Compound, Space group, Case, Functional, Calculated band gap Eg [eV]
Cu2VS4, P-42m, +0.8% biaxial strain in the (001) plane, HSE06+D3(BJ), 0.00